First-principles data

* ordered Rb0.5K0.5PtO2 in Amm2: HSE computed band gap E_g 1.34 eV
* C6H11N9O10 in P21: HSE computed band gap E_g 3.54 eV
* MoV2BaO8 in C2/m: HSE computed band gap E_g 1.45 eV
* InHoBa2S5 in Cmc2_1: r2SCAN+rVV10 (remark: 4f levels left out) computed band gap E_g 2.16 eV
* Ti3NiZnMgO9 in P3: HSE computed band gap E_g 4.51 eV
* Ce2Ni3BeSi4 in P-4m2: HSE computed band gap E_g 0.00 eV
* Na3AsO3S in R3c: HSE computed band gap E_g 4.75 eV
* Sb3TeSe3 in I-43m: HSE computed band gap E_g 0.00 eV
* NdPSe4 in P-1: HSE (remark: 4f levels left out) computed band gap E_g 2.02 eV
* MoErO4Cl in C2/m: GW (G₀W₀@r2SCAN) (remark: 4f levels left out) computed band gap E_g 5.41 eV
* Ga5La3O12 in Ia-3d: HSE computed band gap E_g 4.77 eV
* NiAg2PO4 in Pmn2_1: HSE computed band gap E_g 0.00 eV